{"formula": "PtPdAuGa", "sg": "P4mm", "xc": "r2SCAN", "volume [Å³/atom]": 15.4}
{"formula": "Co2InAg3Ru4", "sg": "Amm2", "xc": "HISS", "density of states within about 0.2 eV of the Fermi level [states/eV per atom]": 0.378, "spin polarisation near the Fermi level [%]": -18.47, "largest spin moment on one atom [μB]": 2.276}
{"formula": "LiYI4", "sg": "C2/m", "xc": "PET-OMat-S+D3(BJ) (machine-learned potential)", "shear modulus (Hill average) [GPa]": 7.85, "Young's modulus (Hill average) [GPa]": 19.69, "highest zone-centre vibration of the computed cell [cm⁻¹]": 318.7, "energy relative to the P2/m order [meV/atom]": 39.03, "Poisson's ratio (Hill average)": 0.253}
{"formula": "orthorhombic ZnHg3STe3", "sg": "Pmm2, No. 25", "xc": "r2SCAN", "density [g/cm³]": 7.252, "mean distance to the nearest neighbour [Å]": 2.637, "lattice constant a [Å]": 4.405, "lattice constant b [Å]": 8.988, "lattice constant c [Å]": 6.258, "mean distance from the Zn site to its 4 nearest neighbours [Å]": 2.564}